Computed values

## ordered Hf0.75Zr0.25S2 (space group #166)
r2SCAN+D3(BJ) results
energy of mixing from HfS2 and ZrS2 in the R-3m structure: 0.762 meV/atom